r²SCAN gives orthorhombic Zn8CuIr2 [Immm, No. 71] a unscreened plasma energy of free electrons of 5.31 eV, a least unscreened plasma energy over polarisations of 4.38 eV, a lowest plasmon of 14.83 eV, a plasmonic quality −ε1/ε2 at 633 nm of 0.44, a sunlight absorbed by an opaque piece of 35 % and a daylight through a 10 nm film of 25 %. r²SCAN predicts that hexagonal Al3PtPd2Zr3 [P-62m, No. 189] has a unscreened plasma energy of free electrons of 2.94 eV, a least unscreened plasma energy over polarisations of 1.00 eV, a lowest plasmon of 16.03 eV, a sunlight absorbed by an opaque piece of 43 %, a daylight through a 10 nm film of 20 % and a width of hyperbolic range of 0.32 eV. r²SCAN gives tetragonal RhZrMg [P4/nmm, No. 129] a unscreened plasma energy of free electrons of 3.59 eV, a least unscreened plasma energy over polarisations of 2.85 eV, a lowest plasmon of 11.79 eV, a sunlight absorbed by an opaque piece of 43 %, a daylight through a 10 nm film of 19 % and a width of hyperbolic range of 0.00 eV. r²SCAN gives orthorhombic AuSc2Y [Immm, No. 71] a unscreened plasma energy of free electrons of 3.46 eV, a least unscreened plasma energy over polarisations of 2.92 eV, a lowest plasmon of 12.35 eV, a plasmonic quality −ε1/ε2 at 633 nm of 0.10, a sunlight absorbed by an opaque piece of 42 % and a daylight through a 10 nm film of 32 %. r²SCAN predicts that tetragonal Rh4Ru [I4/m, No. 87] has a unscreened plasma energy of free electrons of 8.26 eV, a least unscreened plasma energy over polarisations of 8.14 eV, a lowest plasmon of 9.34 eV, a plasmonic quality −ε1/ε2 at 633 nm of 1.0, a sunlight absorbed by an opaque piece of 17 % and a daylight through a 10 nm film of 8 %. r²SCAN predicts that MnPd2Ag [I4/mmm] has a unscreened plasma energy of free electrons of 5.23 eV, a least unscreened plasma energy over polarisations of 5.16 eV, a lowest plasmon of 7.81 eV, a plasmonic quality −ε1/ε2 at 633 nm of 0.05, a sunlight absorbed by an opaque piece of 39 % and a daylight through a 10 nm film of 17 %. r²SCAN gives tetragonal Al6AuPtLa2 [P4mm, No. 99] a unscreened plasma energy of free electrons of 4.02 eV, a least unscreened plasma energy over polarisations of 3.49 eV, a lowest plasmon of 13.41 eV, a plasmonic quality −ε1/ε2 at 633 nm of 0.22, a sunlight absorbed by an opaque piece of 41 % and a daylight through a 10 nm film of 24 %. r²SCAN predicts that Pt6CuSn [P4/mmm] has a unscreened plasma energy of free electrons of 4.96 eV, a lowest plasmon of 23.32 eV, a plasmonic quality −ε1/ε2 at 633 nm of 0.23, a sunlight absorbed by an opaque piece of 35 %, a daylight through a 10 nm film of 15 % and a width of hyperbolic range of 0.00 eV.